r2SCAN+rVV10 predicts that the reaction Al(PMe3)* + PMe3(g) → Al(PMe3)2* at a top Al atom (originally bonded to 6 F) on sixfold-coordinated site on the α-AlF3 (01-12) surface (surface area of 1.92 nm² per cell) (remark: not checked against measurements; a state may be metastable) has a reaction energy of the ligand's uptake of 0.68 eV.
r2SCAN+rVV10 predicts that the reaction Ga(C2H5)* + F* + C2H6(g) → Ga(C2H5)2* + HF(g) at a top Ga atom (originally bonded to 6 F) on GaF3(01-12) at its sixfold site (2.01 nm² cell) (remark: not checked against measurements; a state may be metastable) has a reaction energy of the ligand's uptake of 2.81 eV.
r2SCAN+rVV10 gives the reaction Zr* + PMe3(g) → Zr(PMe3)* at a top Zr atom (originally bonded to 6 F; already out on the surface, 6.4 Å from its lattice site) on fluorinated monoclinic ZrO2(-111), with 18.0 F per nm² (in a rebuilt form of the surface, 1.33 nm² cell) (remark: not checked against measurements; a state may be metastable; the surface has many rebuilt forms, and lower ones may exist; the surface is metastable, as it has a lower form) a reaction energy of the ligand's uptake of -1.67 eV.
RPBE//r2SCAN+rVV10 predicts that the reaction In(OH)* + F* + H2O(g) → In(OH)2* + HF(g) at a top In atom (originally bonded to 3 O and 3 F) on fluorinated bixbyite In2O3(111) with 3.4 F/nm² (surface area of 1.78 nm² per cell) (remark: not checked against measurements) has a reaction energy of the ligand's uptake of 0.28 eV.
RPBE//r2SCAN+rVV10 predicts that the reaction Zr(CH3COO)* + F* + CH3COOH(g) → Zr(CH3COO)2* + HF(g) at a top Zr atom (originally bonded to 6 F) on β-ZrF4 (100) surface (surface area of 1.54 nm² per cell) (remark: not checked against measurements) has a reaction energy of the ligand's uptake of 0.52 eV.